Computed values

We ran DFT-PBEsol on the AgBSe<sub>2</sub>(110) surface (No. 122) (6.0-Å-thick slab) and found that its electron affinity is 4.03 eV.